Simulation summary

compound & symmetry & case & method & remark & isotropic hyperfine coupling constant a_iso for ¹¹⁵In [MHz] & ¹¹⁵In dipolar hyperfine coupling T (A∥ = A_iso + 2T) [MHz] \\
\hline
bixbyite In2O3 & #206 & H_i-C_O pair, charge 0, spin 1/2, about C1 symmetry, nucleus: In with 5 O at 2.14 to 2.26 Å and 1 C at 2.20 Å, 2.2 Å from the atom with the most spin & PBEsol on HSE06 geometries & this charge is never the stable one; the isotropic part lacks core polarization & -93.1 & 10.4 \\